Computed values

At the PET-OMAD-S (machine-learned potential) level, ZrInAl2 (space group P4/mmm) shows a polycrystalline shear modulus in the Voigt-Reuss-Hill approximation of 41.95 GPa, an E_VRH of 109.8 GPa, a C11 of 134.1 GPa, a C12 of 100.2 GPa, a C13 of 63.78 GPa and a C33 of 141.8 GPa.
At the MACE-MPA-0 (machine-learned potential) level, Ga₇PAs₆ (space group I-4m2) shows a polycrystalline shear modulus in the Voigt-Reuss-Hill approximation of 35.58 GPa, an E_VRH of 90.79 GPa, a C11 of 124.1 GPa, a C12 of 29.16 GPa, a C13 of 52.14 GPa and a C33 of 92.81 GPa.
At the MACE-MPA-0 (machine-learned potential) level, GaMn₂Re (space group Fm-3m) shows a polycrystalline shear modulus in the Voigt-Reuss-Hill approximation of 65.04 GPa, an E_VRH of 177.1 GPa, a C11 of 236.8 GPa, a C12 of 201.9 GPa, a C44 of 143.7 GPa and a ν (Hill average) of 0.362.
At the SevenNet-l3i5 (machine-learned potential) level, CdPbBaO₂Br₂ (space group Cm) shows a polycrystalline shear modulus in the Voigt-Reuss-Hill approximation of 12.82 GPa, an E_VRH of 33.33 GPa, a ν (Hill average) of 0.300, a polycrystalline longitudinal sound velocity of 2.760 km s⁻¹, a S-wave velocity of the polycrystalline material of 1.474 km s⁻¹ and a θ_D from the mean sound velocity of 165.3 K.
At the PET-OMAD-S (machine-learned potential) level, Hg4ZnSe2Te3 (space group Imm2) shows a polycrystalline shear modulus in the Voigt-Reuss-Hill approximation of 14.42 GPa, an E_VRH of 39.16 GPa, a ν (Hill average) of 0.358, a polycrystalline longitudinal sound velocity of 2.929 km s⁻¹, a S-wave velocity of the polycrystalline material of 1.378 km s⁻¹ and a θ_D from the mean sound velocity of 147.3 K.
According to vdW-DF2, H2Ba2SOI2 (space group Cm) has a polycrystalline shear modulus in the Voigt-Reuss-Hill approximation of 7.47 GPa, an E_VRH of 20.18 GPa, a ν (Hill average) of 0.351, a polycrystalline longitudinal sound velocity of 2.803 km s⁻¹ and a S-wave velocity of the polycrystalline material of 1.343 km s⁻¹.
According to PET-OMat-S+D3(BJ) (machine-learned potential), PbAgP (space group R3m) has a polycrystalline shear modulus in the Voigt-Reuss-Hill approximation of 11.28 GPa, an E_VRH of 30.76 GPa, a C11 of 52.18 GPa, a C12 of 13.28 GPa, a C13 of 23.38 GPa and a C33 of 166.0 GPa.
According to Stillinger-Weber (force field), HgCd₅Se₃Te₃ (space group P3m1) has a polycrystalline shear modulus in the Voigt-Reuss-Hill approximation of 22.92 GPa, an E_VRH of 59.19 GPa, a C11 of 78.73 GPa, a C12 of 32.59 GPa, a C13 of 29.65 GPa and a C33 of 84.27 GPa.
According to PBEsol, Hg₂SnRb₂Te₄ (space group C2/m) has a polycrystalline shear modulus in the Voigt-Reuss-Hill approximation of 11.14 GPa, an E_VRH of 28.42 GPa, a ν (Hill average) of 0.275, a polycrystalline longitudinal sound velocity of 2.383 km s⁻¹ and a S-wave velocity of the polycrystalline material of 1.327 km s⁻¹.
At the PET-OMat-S (machine-learned potential) level, Sr₃STe₂ (space group P-3m1) shows a polycrystalline shear modulus in the Voigt-Reuss-Hill approximation of 22.84 GPa, an E_VRH of 56.65 GPa, a C11 of 63.21 GPa, a C12 of 20.32 GPa, a C13 of 24.72 GPa and a C33 of 61.11 GPa.
According to PET-OMAD-S (machine-learned potential), Mo₂TiTaP₄ (space group Pmm2) has a polycrystalline shear modulus in the Voigt-Reuss-Hill approximation of 117.8 GPa, an E_VRH of 293.4 GPa, a ν (Hill average) of 0.246, a polycrystalline longitudinal sound velocity of 6.712 km s⁻¹, a S-wave velocity of the polycrystalline material of 3.897 km s⁻¹ and a θ_D from the mean sound velocity of 527.0 K.
At the PBEsol level, AgAsN₂ (space group I-42d) shows a polycrystalline shear modulus in the Voigt-Reuss-Hill approximation of 44.92 GPa, an E_VRH of 122.3 GPa, a C11 of 198.3 GPa, a C12 of 125.4 GPa, a C13 of 125.0 GPa and a C33 of 177.2 GPa.
At the PET-OMat-S (machine-learned potential) level, ordered PbS₀.₂Se₀.₆Te₀.₂ (space group R3m) shows a polycrystalline shear modulus in the Voigt-Reuss-Hill approximation of 22.12 GPa, an E_VRH of 56.65 GPa, a C11 of 71.14 GPa, a C12 of 24.29 GPa, a C13 of 34.20 GPa and a C33 of 60.11 GPa.
According to PET-OMat-S (machine-learned potential), Al₇Nb (space group Fm-3m) has a polycrystalline shear modulus in the Voigt-Reuss-Hill approximation of 28.72 GPa, an E_VRH of 77.75 GPa, a C11 of 128.7 GPa, a C12 of 68.33 GPa, a C44 of 27.78 GPa and a ν (Hill average) of 0.353.
According to PBEsol, GaB₂P₂Sb (space group P3m1) has a polycrystalline shear modulus in the Voigt-Reuss-Hill approximation of 81.17 GPa, an E_VRH of 195.0 GPa, a C11 of 218.1 GPa, a C12 of 54.04 GPa, a C13 of 43.68 GPa and a C33 of 262.0 GPa.
At the rVV10 level, SnGeBi₂Te₅ (space group R3m) shows a polycrystalline shear modulus in the Voigt-Reuss-Hill approximation of 13.00 GPa, an E_VRH of 34.16 GPa, a C11 of 57.88 GPa, a C12 of 22.19 GPa and a C13 of 20.00 GPa.